Q: What does DFT-PBE give for hexagonal NiMoP$_{2}$ (space group P6$_{3}$/mmc, hexagonal) (+2.4% [0001] uniaxial strain, lateral dimensions fixed)?
A: The ⟨d$_{NN}$⟩ is 2.369 angstrom, the minimum first-shell distance around P is 2.331 angstrom and the maximum first-shell P–neighbour separation r$_{max}$ is 2.483 angstrom.

Q: What does DFT-PBE give for trigonal Au$_{2}$CuGe$_{3}$ (space group P-3m1, trigonal) (+1.5% biaxial (0001) strain at constant perpendicular cell length)?
A: The ⟨d$_{NN}$⟩ is 2.645 angstrom, the minimum first-shell distance around Ge is 2.610 angstrom and the maximum first-shell Ge–neighbour separation r$_{max}$ is 2.766 angstrom.

Q: What does DFT-r2SCAN give for a sheet of TiSTe (+2% uniaxial strain along a shortest lattice vector)?
A: The ⟨d$_{NN}$⟩ is 2.531 angstrom, the thickness between the outermost atoms is 3.040 angstrom, the minimum first-shell distance around S is 2.400 angstrom, the maximum first-shell S–neighbour separation r$_{max}$ is 2.415 angstrom and the in-plane lateral strain is -0.492 %.

Q: What does DFT-PBEsol give for cubic BaZrO$_{3}$ (space group Pm-3m, cubic) (+2.4% [001] uniaxial strain, lateral dimensions fixed)?
A: The ⟨d$_{NN}$⟩ is 2.279 angstrom, the minimum first-shell distance around Zr is 2.095 angstrom and the maximum first-shell Zr–neighbour separation r$_{max}$ is 2.146 angstrom.

Q: What does DFT-r2SCAN give for hexagonal Ba$_{2}$Au$_{2}$CS (space group P-6m2, hexagonal) (at the lattice parameters of Ba$_{2}$Ag$_{2}$CS)?
A: The ⟨d$_{NN}$⟩ is 2.722 angstrom and the mean bond length between the Au site and its 3 nearest neighbours is 2.498 angstrom.

Q: What does PBE+D3(BJ) give for orthorhombic SbSI (space group Pnma, orthorhombic) (+2.25% [001] uniaxial strain, lateral dimensions fixed)?
A: The ⟨d$_{NN}$⟩ is 2.714 angstrom, the minimum first-shell distance around Sb is 2.507 angstrom and the maximum first-shell Sb–neighbour separation r$_{max}$ is 2.690 angstrom.

Task: estimate the DFT-PBE result for rhombohedral Na$_{2}$TaNbO$_{6}$ (space group R3, rhombohedral) (+1.5% biaxial (0001) strain at constant perpendicular cell length).
Answer: ⟨d$_{NN}$⟩ 2.023 angstrom, minimum first-shell distance around Na 2.424 angstrom and maximum first-shell Na–neighbour separation r$_{max}$ 2.562 angstrom

Q: What does DFT-PBEsol give for an isolated sheet of TiSe$_{2}$ (at the lattice parameters of TiS$_{2}$)?
A: The ⟨d$_{NN}$⟩ is 2.521 angstrom, the thickness between the outermost atoms is 3.318 angstrom and the mean bond length between the Se site and its 3 nearest neighbours is 2.521 angstrom.

Task: estimate the DFT-PBEsol result for trigonal Al$_{2}$AsSb (space group P3m1, trigonal) (+2% biaxial (0001) strain at constant perpendicular cell length).
Answer: ⟨d$_{NN}$⟩ 2.549 angstrom, minimum first-shell distance around Sb 2.646 angstrom and maximum first-shell Sb–neighbour separation r$_{max}$ 2.690 angstrom

Task: estimate the DFT-PBE result for SnPbSi6 (space group R3m) (on the lattice of SnGeSi6).
Answer: ⟨d$_{NN}$⟩ 2.400 angstrom and mean bond length between the Pb site and its 4 nearest neighbours 2.602 angstrom

Task: estimate the DFT (LDA) result for an isolated sheet of HfZrS$_{4}$ (under an in-plane biaxial strain of +1%).
Answer: ⟨d$_{NN}$⟩ 2.527 angstrom, thickness between the outermost atoms 2.857 angstrom, minimum first-shell distance around Hf 2.520 angstrom and maximum first-shell Hf–neighbour separation r$_{max}$ 2.527 angstrom

Task: estimate the DFT-r2SCAN result for hexagonal K$_{3}$In$_{3}$Bi$_{2}$ (space group P-6m2, hexagonal) (at the lattice parameters of K$_{3}$Ag$_{3}$Bi$_{2}$).
Answer: ⟨d$_{NN}$⟩ 3.188 angstrom and mean first-shell distance ⟨R⟩ for the In site 3.377 angstrom

Task: estimate the DFT-PBE result for ζ-Fe2N-type W$_{2}$C (-2.4% biaxial (001) strain at constant perpendicular cell length).
Answer: ⟨d$_{NN}$⟩ 2.080 angstrom, minimum first-shell distance around C 2.080 angstrom and maximum first-shell C–neighbour separation r$_{max}$ 2.099 angstrom

Q: What does DFT-r2SCAN give for orthorhombic Mo$_{2}$GeSi$_{3}$ (space group Amm2, orthorhombic) (+1.6% [100] uniaxial strain, lateral dimensions fixed)?
A: The ⟨d$_{NN}$⟩ is 2.600 angstrom, the minimum first-shell distance around Mo is 2.607 angstrom and the maximum first-shell Mo–neighbour separation r$_{max}$ is 2.707 angstrom.

Task: estimate the DFT-PBE result for an isolated sheet of CdZnCl$_{4}$ (under an in-plane biaxial strain of +2%).
Answer: ⟨d$_{NN}$⟩ 2.540 angstrom, thickness between the outermost atoms 2.767 angstrom, minimum first-shell distance around Cl 2.495 angstrom and maximum first-shell Cl–neighbour separation r$_{max}$ 2.678 angstrom

Task: estimate the DFT-PBE result for tetragonal CdPbS$_{2}$ (space group P4/mmm, tetragonal) (at the lattice parameters of MgPbS$_{2}$).
Answer: ⟨d$_{NN}$⟩ 2.843 angstrom and mean bond length between the Cd site and its 6 nearest neighbours 2.850 angstrom

Task: estimate the DFT-PBE result for monoclinic Sn$_{2}$CdSeTe$_{2}$ (space group P2$_{1}$/m, monoclinic) (at the lattice parameters of Sn$_{2}$GeSeTe$_{2}$).
Answer: ⟨d$_{NN}$⟩ 3.034 angstrom and mean bond length between the Cd site and its 6 nearest neighbours 2.997 angstrom

Task: estimate the DFT (LDA) result for m-Ni$_{4}$B$_{3}$ (+2% biaxial (001) strain at constant perpendicular cell length).
Answer: ⟨d$_{NN}$⟩ 1.974 angstrom, minimum first-shell distance around Ni 2.031 angstrom and maximum first-shell Ni–neighbour separation r$_{max}$ 2.209 angstrom

Task: estimate the DFT-r2SCAN result for trigonal Sn$_{3}$Si$_{5}$ (space group P3m1, trigonal) (at the lattice parameters of Ge$_{3}$Si$_{5}$).
Answer: ⟨d$_{NN}$⟩ 2.342 angstrom and mean bond length between the Sn site and its 4 nearest neighbours 2.428 angstrom

Q: What does DFT-PBE give for an isolated sheet of WS$_{2}$ (under an in-plane biaxial strain of -1%)?
A: The ⟨d$_{NN}$⟩ is 2.413 angstrom, the thickness between the outermost atoms is 3.166 angstrom, the minimum first-shell distance around S is 2.413 angstrom and the maximum first-shell S–neighbour separation r$_{max}$ is 2.413 angstrom.

Q: What does DFT-PBEsol give for orthorhombic Pb$_{2}$BiTaO$_{6}$ (space group Amm2, orthorhombic) (+3% biaxial (100) strain at constant perpendicular cell length)?
A: The ⟨d$_{NN}$⟩ is 2.082 angstrom, the minimum first-shell distance around Ta is 1.839 angstrom and the maximum first-shell Ta–neighbour separation r$_{max}$ is 1.925 angstrom.

Q: What does DFT-PBEsol give for orthorhombic Ag$_{3}$Cu$_{2}$NiPb$_{2}$ (space group Amm2, orthorhombic) (at the lattice parameters of Ag$_{3}$Cu$_{2}$NiSn$_{2}$)?
A: The ⟨d$_{NN}$⟩ is 2.673 angstrom and the mean bond length between the Pb site and its 12 nearest neighbours is 2.860 angstrom.

Task: estimate the rev-vdW-DF2 result for hexagonal ZrReS$_{2}$Se$_{2}$ (space group P-6m2, hexagonal) (at the lattice parameters of WReS$_{2}$Se$_{2}$).
Answer: ⟨d$_{NN}$⟩ 2.523 angstrom and mean bond length between the Zr site and its 6 nearest neighbours 2.643 angstrom

Task: estimate the DFT (LDA) result for monoclinic Ge$_{2}$Si$_{4}$C (space group Cm, monoclinic) (-3% biaxial (010) strain at constant perpendicular cell length).
Answer: ⟨d$_{NN}$⟩ 2.070 angstrom, minimum first-shell distance around Ge 1.943 angstrom and maximum first-shell Ge–neighbour separation r$_{max}$ 2.354 angstrom

Task: estimate the PBE+D3(BJ) result for hexagonal MoSeTe (space group P-6m2, hexagonal) (+1.5% biaxial (0001) strain at constant perpendicular cell length).
Answer: ⟨d$_{NN}$⟩ 2.632 angstrom, minimum first-shell distance around Se 2.561 angstrom and maximum first-shell Se–neighbour separation r$_{max}$ 2.561 angstrom

Q: What does DFT-PBEsol give for wurtzite InSb (space group P63mc) (+2.25% shear strain between [0001] and [11-20])?
A: The ⟨d$_{NN}$⟩ is 2.817 angstrom, the minimum first-shell distance around Sb is 2.817 angstrom and the maximum first-shell Sb–neighbour separation r$_{max}$ is 2.831 angstrom.

Q: What does PBE+D3(BJ) give for ZrTi2SnS8 (space group C2/m) (+3% uniaxial strain along [100], other dimensions held)?
A: The ⟨d$_{NN}$⟩ is 2.492 angstrom, the minimum first-shell distance around Zr is 2.534 angstrom and the maximum first-shell Zr–neighbour separation r$_{max}$ is 2.573 angstrom.

Task: estimate the DFT-PBE result for monoclinic SrMn$_{2}$O$_{4}$ (space group C2/c, monoclinic) (+1.5% [100] uniaxial strain, lateral dimensions fixed).
Answer: ⟨d$_{NN}$⟩ 1.987 angstrom, minimum first-shell distance around Mn 1.889 angstrom and maximum first-shell Mn–neighbour separation r$_{max}$ 1.905 angstrom

Q: What does DFT-PBEsol give for cubic NbCoPb (space group F-43m, cubic) (+4.5% biaxial (110) strain at constant perpendicular cell length)?
A: The ⟨d$_{NN}$⟩ is 2.622 angstrom, the minimum first-shell distance around Nb is 2.604 angstrom and the maximum first-shell Nb–neighbour separation r$_{max}$ is 2.728 angstrom.

Task: estimate the DFT-PBEsol result for tetragonal Mn$_{2}$Cu$_{3}$ (space group I4/mmm, tetragonal) (+1% [100] uniaxial strain, lateral dimensions fixed).
Answer: ⟨d$_{NN}$⟩ 2.520 angstrom, minimum first-shell distance around Mn 2.525 angstrom and maximum first-shell Mn–neighbour separation r$_{max}$ 3.028 angstrom

Q: What does PBE+D3(BJ) give for orthorhombic SbVCl$_{4}$I$_{4}$ (space group Pmmm, orthorhombic) (+4.5% shear, axes [100] and [001])?
A: The ⟨d$_{NN}$⟩ is 2.554 angstrom, the minimum first-shell distance around I is 2.737 angstrom and the maximum first-shell I–neighbour separation r$_{max}$ is 2.979 angstrom.

Q: What does DFT-PBE give for an isolated sheet of WMoS$_{4}$?
A: The ⟨d$_{NN}$⟩ is 2.414 angstrom, the thickness between the outermost atoms is 3.135 angstrom, the unit-cell edge length a is 3.186 angstrom, the cell parameter along the b axis is 5.518 angstrom and the mean bond length between the S site and its 3 nearest neighbours is 2.416 angstrom.